Computed values

orthorhombic MgGeN₂(010) covered by orthorhombic InGaN₂(010) [wurtzite (10-10)] was studied in r²SCAN+rVV10, where its ideal work of separation equals 1.84 J/m², its shortest film–substrate distance equals 1.88 angstrom and its interface dipole (ID) equals -0.0231 eV. Within r²SCAN+rVV10 with HSE06 band edges, a fcc Cu(111) contact to tetragonal CuInS₂(101) (remark: this method failed a lab check: a barrier's change between two metals on one substrate) is found to have a φBn of 0.257 eV and a φBp of 0.931 eV. a Cu3Au-type NbIr₃(111) contact to rhombohedral MoS₂(0001) was studied in r²SCAN+rVV10 with HSE06 band edges (remark: this method failed a lab check: a barrier's change between two metals on one substrate), where its φBn equals 0.489 eV and its φBp equals 0.922 eV. Fd-3m YRh2(100) on P21/c Ca3WO6(010) was studied in r²SCAN+rVV10, where its shortest film–substrate distance equals 2.09 angstrom and its interface dipole (ID) equals 0.419 eV. In0.8125Ga0.1875As0.1875Sb0.8125/In0.25Al0.375Ga0.375Sb on In0.625Al0.375Sb(110) was studied in HSE06 with spin–orbit coupling (remark: a layer has next to no gap), where its band offset CBM(second layer) − CBM(first layer) equals 0.440 eV, its band offset VBM(first layer) − VBM(second layer) equals 0.0131 eV, its calculated bandgap of the first layer equals -0.00415 eV and its calculated bandgap of the second layer equals 0.449 eV. Within r²SCAN+rVV10, TiAl(101) on a ZrO₂(101) (tetragonal zirconia structure) substrate is found to have an interface spacing of 1.20 angstrom. Within r²SCAN+rVV10, Pm-3m AuZn(110) on Im-3m Nb(110) is found to have an ideal work of separation of 3.71 J/m², a shortest film–substrate distance of 2.71 angstrom and a work function difference (film minus the substrate) of 0.254 eV. Within r²SCAN+rVV10 with HSE06 band edges, Fd-3m C(110) on F-43m TmNiSb(110) (remark: 4f levels left out) is found to have a band offset VBM(film) − VBM(substrate) of -1.06 eV and a band offset CBM(film) − CBM(substrate) of 3.86 eV. Within r²SCAN+rVV10, monoclinic Ta₂Se₃(101̄) covered by orthorhombic WP₂(010) is found to have an ideal work of separation of 0.559 J/m², a shortest film–substrate distance of 2.79 angstrom and a work function difference (film minus the substrate) of 0.314 eV. Within r²SCAN+rVV10 with HSE06 band edges, R-3m Y2C(0001) on Fm-3m PbSe(111), fit 4 (remark: this method failed a lab check: a barrier's change between two metals on one substrate) is found to have a φBp of 0.750 eV. P-4m2 AlGaAs2(100) [zincblende (110)] on Pbam Ca2SnO4(101) was studied in r²SCAN+rVV10 with HSE06 band edges, where its band offset VBM(film) − VBM(substrate) equals 2.81 eV and its band offset CBM(film) − CBM(substrate) equals 0.0903 eV. Within HSE06 with r²SCAN's spin-orbit shift, W₀.₂₅Mo₀.₇₅S₂/MoTe₂ bilayer is found to have a calculated bandgap of the bottom layer of 1.37 eV and a calculated bandgap of the top layer of 2.06 eV. tetragonal NbAs(101) covered by α-Ga(111) was studied in r²SCAN+rVV10, where its ideal work of separation equals 2.25 J/m², its shortest film–substrate distance equals 2.52 angstrom and its work function difference (film minus the substrate) equals -0.120 eV. a NbN/Ga₂AsSb(001) Schottky junction was studied in r²SCAN with HSE06 band edges (remark: this method failed a lab check: a barrier's change between two contacts on one III–V crystal; this method failed a lab check: a barrier's change between two nitrides or other such compounds on Si or Ge), where its φBn equals 0.513 eV and its φBp equals -0.102 eV. Within r²SCAN+rVV10, cubic MgTe₂(110) covered by cubic BaZrO₃(110) is found to have an ideal work of separation of 0.980 J/m², a shortest film–substrate distance of 1.90 angstrom and an interface dipole (ID) of -0.517 eV. Within r²SCAN+rVV10, Ag(111) on a SrF₂(110) (fluorite structure) substrate (remark: this method failed a lab check: a work of adhesion's change between two substrates) is found to have an ideal work of separation of 0.410 J/m², a W_adh (upper limit 2 × metal surface energy) of 0.415 J/m² and an angle of contact of 132 °.